First-principles data

Q: What does PET-MAD-S 1.6 (machine-learned potential) give for AuBaMg2Zn (I4mm)?
A: The formation energy per atom is -0.4 eV atom⁻¹.

Q: What does rVV10 give for B4Ir2Ta (Immm) (remark: doubtful: it includes the strain energy of another functional's geometry)?
A: The formation energy per atom is -0.3 eV atom⁻¹.

Task: estimate the DFT-HSE06 result for Be2Cd2HgS6Zn (Cm).
Answer: formation energy per atom -0.7 eV atom⁻¹

Q: What does optB88-vdW give for MoPt3 (P4/mmm)?
A: The formation energy per atom is -0.3 eV atom⁻¹.